Computed values

r²SCAN+rVV10 predicts that the reaction SiF4(g) → SiF3* + F* (dissociative adsorption; the two halves go to the two atoms of one dimer) at whichever two nearby dimer atoms give the lowest path (bare Ge and bare Ge) on clean Ge(001)-2×1 (2.56 nm² cell) has a transition-state interatomic distance of the Si–Ge bond made in the reaction of 2.56 angstrom, a transition-state interatomic distance of the F–Ge bond made in the reaction of 2.16 angstrom, a R(Si-F) in the transition-state geometry, bond broken of 1.75 angstrom and a lower bound on the magnitude of the imaginary frequency at the transition state of 99 cm-1.